gas-phase reaction CH3CH2SH + SiF(OSiH3)3 → HF + Si(OSiH3)3(SCH2CH3), second reactant: a molecular model of a fluoride; surface modeled: silica by ωB97X-D3(BJ) -> H-S distance (reacting bond in the first reactant) 1.34 Å, H-S Mayer bond order (reacting bond in the first reactant) 0.97, Si-F distance (reacting bond in the second reactant) 1.58 Å, Si-F Mayer bond order (reacting bond in the second reactant) 1.22, Hirshfeld charge on the Si at the reaction site in the second reactant 0.63 e
product complex of the gas-phase reaction CH3CH2SH + Si(OH)3(Si(OH)3) → SiH(OH)3 + Si(OH)3(SCH2CH3), singlet; second reactant: a molecular model of an oxygen vacancy, which is an Si-Si bond; surface modeled: silica by ωB97X-D3(BJ) -> H-S distance (bond that the reaction breaks) 3.42 Å, H-S Mayer bond order (bond that the reaction breaks) 0.00, Si-Si distance (bond that the reaction breaks) 4.10 Å, Si-Si Mayer bond order (bond that the reaction breaks) 0.00, H-Si distance (bond that the reaction forms) 1.47 Å, H-Si Mayer bond order (bond that the reaction forms) 0.97
Al (space group Fm-3m), H-S pair (interstitial H and S off-centre on a vacant Al site), 108-site supercell by r2SCAN -> H-S distance (in the most stable configuration found) 2.52 Å
Cu (space group #225), H_i–S_Cu defect pair, 108 atoms in the defect-free supercell by r2SCAN -> H-S distance (in the most stable configuration found) 3.19 Å